## Ta (#229), Ag_Ta at the unstable stacking fault along the 1/2[1-11] slip path on (110)
PBEsol on r2SCAN geometries results
remark: not checked against measurements
segregation energy (on the site nearest the fault plane, negative if bound): 0.059 eV